{"formula": "a shorted capacitor of wurtzite Al0.67Sc0.33N (0001) between N-ended VN(111) electrodes", "case": "8 cation planes thick, ordered alloy with zigzag chains of the rarer cation, rock-salt VN strained to fit the film, abrupt single-domain model, at the interface that the polarization points toward", "xc": "r²SCAN+rVV10", "remark": "not checked against measurements; an electrode reconstructed", "interlayer spacing between the last cation layer of the film and the first electrode layer [Å]": 2.01, "buckling of the first electrode layer [Å]": 0.09, "Q_Bader/A of the electrode's nearer half [e/nm²]": -5.54, "⟨q_Bader⟩ of the film's outermost N atoms [e]": -2.20, "largest outward offset of the film's N from its terminal cation layer [Å]": -0.53}
{"formula": "alpha-quartz SiO2", "sg": "P3221", "case": "O-site P, charge 0, spin 1/2, about C1 symmetry, nucleus: P with 2 Si at 2.16 to 2.17 Å, part of the defect and with the most spin", "xc": "PBEsol on HSE06 geometries", "remark": "the isotropic part lacks core polarization; in a test radical the isotropic part was over 25% off the all-electron value", "isotropic component of the phosphorus-31 hyperfine tensor [MHz]": 130, "dipolar ³¹P hyperfine coupling T (A∥ = A_iso + 2T) [MHz]": 270}
{"formula": "wurtzite-structure Al0.75Sc0.25N with 8.33% of its cation sites occupied by La", "case": "(0001) film, in-plane biaxial strain +3%, a single quasi-random Al32Sc12La4N48 configuration", "xc": "LDA", "remark": "the same calculation in r2SCAN+rVV10 missed its lab check", "ion-clamped dielectric constant perpendicular to c": 5.79, "ion-clamped dielectric constant parallel to c": 6.02}
{"formula": "hydroxylated α-Al2O3(0001), with 15.3 bridging OH per nm²", "case": "reaction O-SiMe3* + Al2Me6 → O-Al2Me5* + SiMe4 (inhibitor's displacement; following O-H* + SiMe3(NMe2) → O-SiMe3* + HNMe2; the grafted Si is bonded to one O of the surface), 1.37 nm² cell", "xc": "r²SCAN+rVV10", "remark": "crowded by its periodic images; other bonds change too", "difference in zero-point energy between the transition state and the adsorbed state [eV]": -0.03, "ZPE(TS) − ZPE(separated reactants) [eV]": -0.03}
{"formula": "bare amorphous InGaZnO4", "case": "etch step *GaF2 + HF(g) → *GaF2-F + H (on 1 O) (HF splitting its H-F bond; once the site has reacted with 2 HF), 1.16 nm² cell", "xc": "HSE06-D3(BJ)//r²SCAN+rVV10", "remark": "not checked against measurements; a surface atom is also pulled from its site; one patch of a glass that a learned potential made; other bonds change too; the product isn't quite the equation's", "reaction energy relative to the separated reactants [eV]": -0.53}
{"formula": "interstitial B at the Σ7 (321)[-111] symmetric tilt grain boundary in bcc W", "case": "B at one atom per 0.38 nm² of GB, loading along the GB normal at 0 K, no Poisson relaxation, 60-site bicrystal cell, narrowest dimension 5.5 Å, GB separation 13 Å, strain from clean bicrystal length L_0, σ > 0 in tension", "xc": "PBEsol", "stress along the loading direction at 15.75% strain [GPa]": 39.1}
{"formula": "gaseous Sn(allyl)2", "case": "name: bis(allyl)tin", "xc": "binary-encounter-Bethe (BEB) theory on Hartree-Fock orbitals with an ωB97M-V threshold", "remark": "not checked against measurements", "maximum total electron ionization cross section σ_max [Å²]": 19.4, "electron energy E_max at peak ionization cross section [eV]": 66}
{"formula": "amorphous oxide with a metal composition of In:Ga:Zn = 3:1:1", "case": "In atom (bonded to 5 O; 2.76 Å from the defect) at interstitial H (charge +1; as a hydroxyl; nearest metals In at 2.5 Å, Zn at 2.6 Å, In at 2.8 Å, In at 2.8 Å and Zn at 2.8 Å)", "xc": "r²SCAN", "remark": "such values missed their lab check, which had only other elements; a learned potential made the glass; includes a lasting rearrangement of the glass; the sign means little, as η is near 1", "C_Q(¹¹⁵In) [MHz]": -191, "electric field gradient asymmetry parameter": 0.99}